formula  symmetry  theory  enthalpy of formation [eV/atom]
Ba2GeO4  Fddd, orthorhombic  HSE  -2.52
BaPtGaSn2  I4mm  WC  -0.75
CeIrSi3  I4mm, tetragonal  SevenNet-0 (machine-learned potential)  -0.85
Bi3SbO2S4  Cm, monoclinic  MACE-MPA-0+D3(BJ) (machine-learned potential)  -0.80